1. trigonal HfZrSnS6 (No. 149), at the lattice parameters of HfZrSnSe6: HSE12s calculated band gap 1.25 eV
2. trigonal Y3AsBi2 (No. 164): DFT-r2SCAN calculated band gap 0.00 eV
3. RuNbCN (Amm2), on the lattice of RuMoCN: DFT-r2SCAN calculated band gap 0.00 eV
4. tetragonal KGeO3 (No. 99), at the lattice parameters of KSnO3: DFT-HSE06 calculated band gap 0.00 eV
5. tetragonal YTaSbO (No. 129): DFT-HSE06 calculated band gap 0.00 eV
6. cubic YCu2Sn (No. 225): DFT-HSE06 calculated band gap 0.00 eV
7. orthorhombic CoCuAg8 (No. 65), at the lattice parameters of CoCuPt8: DFT-HSE06 calculated band gap 0.00 eV
8. cubic TaNi2Ga (No. 225): DFT-HSE06 calculated band gap 0.00 eV